- TaCl<sub>2</sub>(NH<sub>2</sub>)⁻ formation by electron attachment to gas-phase TaCl<sub>3</sub>(NH<sub>2</sub>) with loss of a neutral chlorine atom: CCSD(T)//ωB97X-D3(BJ) (remark: not checked against measurements; a ground state's spin is unsure) thermodynamic threshold energy at 0 K 3.38 eV
- gas-phase dissociative electron attachment e⁻ + Si(O)Me2 → Si(O)Me⁻ + CH3: CCSD(T)//ωB97X-D3(BJ) (remark: not checked against measurements) thermodynamic threshold energy at 0 K 1.67 eV
- the gas-phase dissociative ionization e⁻ + GeClI → GeI⁺ + Cl + 2 e⁻: PBE0-D3(BJ)//ωB97X-D3(BJ) (remark: not checked against measurements) thermodynamic threshold energy at 0 K 11.19 eV
- the gas-phase dissociative ionization e⁻ + HfOBr → HfBr + O⁺ + 2 e⁻: r2SCAN-D4//ωB97X-D3(BJ) (remark: not checked against measurements) thermodynamic threshold energy at 0 K 21.62 eV
- dissociative electron ionisation of an isolated SnF(NH<sub>2</sub>)<sub>3</sub> molecule into Sn(NH<sub>2</sub>)<sub>3</sub>⁺, atomic fluorine and 2 outgoing electrons: ωB97M-V//ωB97X-D3(BJ) (remark: not checked against measurements; a structure keeps a stray imaginary mode) thermodynamic threshold energy at 0 K 11.59 eV
- the gas-phase ion-pair formation e⁻ + MoCp(OH) → Mo(OH)⁺ + Cp⁻ + e⁻: PBE0-D3(BJ)//ωB97X-D3(BJ) (remark: not checked against measurements) thermodynamic threshold energy at 0 K 9.80 eV
- gas-phase ion-pair formation e⁻ + tBuCl → CH3CClCH3⁺ + CH3⁻ + e⁻, parent molecule: tert-butyl chloride: ωB97M-V//ωB97X-D3(BJ) (remark: not checked against measurements) thermodynamic threshold energy at 0 K 10.75 eV
- gas-phase dissociative ionization e⁻ + BH3(OMe2) → BH3⁺ + Me2O + 2 e⁻: PBE0-D3(BJ)//ωB97X-D3(BJ) (remark: not checked against measurements) thermodynamic threshold energy at 0 K 12.56 eV
- dissociative electron ionisation of an isolated CF<sub>2</sub>Br molecule into CF<sub>2</sub>⁺, atomic bromine and 2 outgoing electrons: CCSD(T)//ωB97X-D3(BJ) (remark: not checked against measurements) thermodynamic threshold energy at 0 K 12.71 eV
- gas-phase ion-pair dissociation e⁻ + AsOF → AsF⁺ + O⁻ + e⁻: r2SCAN-D4//ωB97X-D3(BJ) (remark: not checked against measurements) thermodynamic threshold energy at 0 K 13.51 eV
- gas-phase dissociative ionization e⁻ + SiEt2Cl → SiEtCl + C2H5⁺ + 2 e⁻: B2GP-PLYP-D3(BJ)//ωB97X-D3(BJ) (remark: not checked against measurements) thermodynamic threshold energy at 0 K 10.33 eV
- gas-phase dissociative ionization e⁻ + Ni(CO)(CNMe) → Ni(CNMe)⁺ + CO + 2 e⁻, CNMe: methyl isocyanide: r2SCAN-D4//ωB97X-D3(BJ) (remark: not checked against measurements) thermodynamic threshold energy at 0 K 9.06 eV
- gas-phase ion-pair dissociation e⁻ + GeCl<sub>2</sub>I → GeClI⁺ + Cl⁻ + e⁻: B2GP-PLYP-D3(BJ)//ωB97X-D3(BJ) (remark: not checked against measurements) thermodynamic threshold energy at 0 K 7.93 eV
- dissociative electron ionisation of an isolated ZnFCl molecule into ZnCl⁺, atomic fluorine and 2 outgoing electrons: ωB97M-V//ωB97X-D3(BJ) (remark: not checked against measurements) thermodynamic threshold energy at 0 K 14.03 eV
- dissociative electron ionisation of an isolated GaH<sub>2</sub>Br molecule into GaH<sub>2</sub>⁺, atomic bromine and 2 outgoing electrons: PBE0-D3(BJ)//ωB97X-D3(BJ) (remark: not checked against measurements) thermodynamic threshold energy at 0 K 10.99 eV
- gas-phase reaction e + Ta(SiCl<sub>3</sub>)Cl<sub>4</sub> → SiCl<sub>3</sub>⁺ + TaCl<sub>4</sub> + 2e: B2GP-PLYP-D3(BJ)//ωB97X-D3(BJ) (remark: not checked against measurements) thermodynamic threshold energy at 0 K 10.03 eV